1. Si–H-terminated α-cristobalite SiO2(101) (4.9 Si–H nm⁻²), one impact of a neutral 25 eV Ar atom, incident along the normal, on a line that passes 0.66 Å from H 0.8 Å above the top and 1.16 Å from Si 0.5 Å below the top, slab at 0 K: PBEsol on r2SCAN geometries (remark: not checked against measurements; an atom too slow to escape was removed all the same; one trajectory, not a mean) ΔE from the pre-impact slab and free projectile to the relaxed slab and everything that left it, at rest 4.35 eV
2. fluorinated monoclinic HfO2(-111) at a coverage of 18.3 F nm⁻², one impact of a neutral 25 eV Ne atom, incident along the normal, aimed at a point 0.1 Å from the highest Hf atom, on a line that passes 0.54 Å from F 1.8 Å above the top and 0.10 Å from Hf at the top, slab at 0 K: PBEsol on r2SCAN geometries (remark: not checked against measurements; one trajectory, not a mean) ΔE from the pre-impact slab and free projectile to the relaxed slab and everything that left it, at rest 2.39 eV
3. monolayer MoS2, one impact of a neutral 5 eV F atom, incident along the normal, aimed at a point 0.1 Å from the highest Mo atom, on a line that passes 1.77 Å from S at the top and 1.80 Å from S at the top, slab at 0 K: r2SCAN+rVV10 on r2SCAN geometries (remark: not checked against measurements; one trajectory, not a mean) lasting ΔE: relaxed slab with F and whatever it lost, at rest, minus pristine slab and free F -1.36 eV